Simulation summary

According to r2SCAN on r2SCAN+rVV10 geometries, a surface F atom (bonded to 2 Hf; 1.1 Å below the adsorbate-free surface's top heavy atom; one of 2 alike) beside intact adsorbed aniline on fluorinated monoclinic HfO<sub>2</sub>(-111) surface (18.3 F/nm²) (adsorbate coverage of 0.76 per nm²) (remark: the surface is metastable, as it has a lower form; a bond of the surface opens) has a ground-state partial charge on F from Bader analysis of -0.73 e, a QTAIM charge of F in the presence of the core hole, including the hole's charge of -0.01 e and a peak-to-peak variation of the initial-state fluorine 1s shift among like atoms of 0.46 eV.